DFT results

1. GaLaGe (#187): GGA-PBE formation energy per atom -0.73 eV per atom
2. V2SbTe2 (#194): DFT-LDA (remark: doubtful: it includes the strain energy of another functional's geometry) formation energy per atom -0.12 eV per atom
3. Hf4C3N (Pm-3m): GGA-PBE (remark: doubtful: it includes the strain energy of another functional's geometry) formation energy per atom -1.25 eV per atom
4. W2MoO9 (Cmmm): GGA-PBE (remark: doubtful: it includes the strain energy of another functional's geometry) formation energy per atom -2.06 eV per atom
5. AgGaTe2 (silver gallium telluride) (#160): optB88-vdW formation energy per atom -0.05 eV per atom [expt.: AgGaTe2 (I-42d): formation enthalpy = -140.2 kJ/mol]
6. Cd6SSe5 (P3m1): GGA-PBE formation energy per atom -0.62 eV per atom
7. PtGe2 (platinum digermanide) (#58): AM05 (remark: doubtful: it includes the strain energy of another functional's geometry) formation energy per atom -0.36 eV per atom
8. ordered MgSe0.8Te0.2 (#119): DFT-LDA formation energy per atom -1.17 eV per atom
9. Zn23Eu6Si (#225): PBE+U formation energy per atom -0.18 eV per atom
10. NiAuIn2 (P2/m): GGA-PBEsol formation energy per atom -0.20 eV per atom
11. Ti3SrO6 (#155): MACE-MPA-0 (machine-learned potential) formation energy per atom -2.98 eV per atom
12. MnCdTe2 (#160): GGA-PBE (remark: not the ground state) formation energy per atom -0.27 eV per atom
13. SnPdCuAg (#216): GGA-PBEsol formation energy per atom -0.16 eV per atom
14. Fe11Mn4Mo2C5 (#12): GGA-PBE formation energy per atom 0.03 eV per atom
15. NbTaO5 (#65): r²SCAN formation energy per atom -2.82 eV per atom
16. cubic double perovskite Pb2ScSbO6: SevenNet-0 (machine-learned potential) formation energy per atom -1.89 eV per atom